{"compound": "VS2", "space_group": "P63mc", "method": "r²SCAN+rVV10", "elastic modulus c12 [GPa]": 33.9}
{"compound": "triclinic Br4I2K2Ta", "space_group": "P-1, No. 2", "method": "r²SCAN+rVV10", "paramagnetic Curie temperature θp [K]": 3.0}
{"compound": "monoclinic rubidium potassium iron iodide (RbKFe2I8)", "space_group": "C2/m, No. 12", "method": "r²SCAN+U+rVV10", "magnetic moment [μ_B/atom]": 0.0}
{"compound": "Pd3Pt2Sb", "space_group": "Cmmm", "method": "r²SCAN", "EFG tensor eigenvalue Vzz for Pt [×10²¹ V/m²]": -12.0, "EFG asymmetry (Pt)": 0.06}
{"compound": "orthorhombic BMnO4Pb", "space_group": "Pnma, No. 62", "method": "r²SCAN + spin-orbit coupling", "orbital magnetic moment of manganese with spins along the a axis [Bohr magnetons]": -0.018, "m_orb(Mn) for M ∥ b [Bohr magnetons]": -0.012}
{"compound": "triclinic hafnium zirconium oxide (Hf3ZrO8)", "space_group": "P1, No. 1", "system": "Nb substitutional on Hf, Wyck. 1a, frac. coords. 0 0.5 0.44, most defect-favoring growth limit", "method": "r²SCAN with HSE06 band edges", "E_form (EF at midgap) [eV]": -0.55}
{"compound": "orthorhombic La-Y-Mg compound La3Y2Mg3", "space_group": "Immm, No. 71", "method": "r²SCAN", "average QTAIM charge of Y [e]": 0.21}
{"compound": "monoclinic barium silver bismuth telluride (BaAgBiTe3)", "space_group": "P2_1/m, No. 11", "system": "mobile electrons", "method": "HSE06 + spin-orbit coupling", "Seebeck coefficient (1e+21 cm⁻³ doping, 300 K) [μV K⁻¹]": -9}